transition-state theory on r2SCAN+rVV10 run on aminated monoclinic HfO2(001), with 3.8 bridging NH2 and 3.8 bridging OH per nm², bis(ethylcyclopentadienyl)ruthenium adsorbed, 1.06 nm² cell, gas at 10 Pa (remark: not checked against measurements; crowded by its periodic images; the slab has a lower form) finished: log10 of the equilibrium fractional coverage by the intact molecule, ignoring reactions (250 °C) = -5.2
transition-state theory on r2SCAN+rVV10 run on clean TiN(100), MoCl5 adsorbed on a full inhibitor layer of pentanenitrile (bound by BuCN → C5H8N* + ½ H2; 2.8 per nm²), less one molecule per cell,, 1.78 nm² surface unit cell (remark: not checked against measurements; its electronic state is in doubt; with estimated vibrations) finished: Arrhenius activation energy of molecular desorption (400 °C) = 5.53 eV, log10 of the prefactor of molecular desorption in s⁻¹ (400 °C) = 19.3, log10 of the rate constant of molecular desorption in s⁻¹ (250 °C) = -34.1, log10 of the rate constant of molecular desorption in s⁻¹ (400 °C) = -22.2, log10 of the rate constant of molecular desorption in s⁻¹ (550 °C) = -14.6
rev-vdW-DF2//r2SCAN+rVV10 run on amorphous SiO2 with 4.1 OH per nm², reaction [C4H12NSi]* + CoCp(CO)2 → [C4H12NSi]Co(C5H5)(CO)* + CO (CoCp(CO)2 = dicarbonyl(cyclopentadienyl)cobalt) at a full inhibitor layer of bis(dimethylamino)dimethylsilane (bound by SiMe2(NMe2)2 + H* → SiC4H12N* + C2H7N; 2.1 per nm²), 1.45 nm² cell (remark: not checked against measurements; one patch of a glass that a learned potential made; the slab has a lower form) finished: transition-state energy (relative to the separated reactants) = 1.59 eV, activation barrier (from the adsorbed state) = 2.19 eV, reaction energy (from the separated reactants to the adsorbed products) = 1.48 eV, reaction energy (from the separated reactants to the separated products) = 1.66 eV